First-principles data

Within PBEsol, C-doped Ir Σ5 (210)[001] symmetric tilt grain boundary (fcc) (1 solute atom per 0.83 nm²) (remark: the same calculation in r2SCAN missed its lab check) is found to have a segregation energy from an interstitial site in bulk Ir (negative if bound) (most stable site) of -1.71 eV.
Within r2SCAN, B at the coincidence interface of Ir(111) with N-terminated TiN(111) (one solute atom per 1.02 nm², matched at 16:13 surface cells, rotated by 13.9°, TiN strained by 0.8% and 0.8%) (remark: not checked against measurements; an idealized interface, with no sites tried inside the TiN) is found to have a segregation energy from an interstitial site in bulk Ir (negative if bound) (most stable site) of -1.68 eV.
B at the Ir(111)/α-quartz SiO2(0001) coincidence interface with O-terminated SiO2 (1 solute per 0.83 nm², 13:4 surface unit cell match, twist angle 13.9°, SiO2 strain -0.4% and -0.4%) was studied in PBEsol (remark: not checked against measurements; an idealized interface, with no sites tried inside the SiO2; the partner has distorted; a lower, rearranged form isn't counted), where its segregation energy from an interstitial site in bulk Ir (negative if bound) (most stable site) equals -3.14 eV.
Within PBEsol, C at the coincidence interface of Ir(111) with N-terminated wurtzite AlN(000-1) (one solute atom per 0.77 nm², matched at 4:3 surface cells, rotated by 30°, AlN strained by 1% and 1%) (remark: not checked against measurements; an idealized interface, with no sites tried inside the AlN) is found to have a segregation energy from an interstitial site in bulk Ir (negative if bound) (most stable site) of -1.57 eV.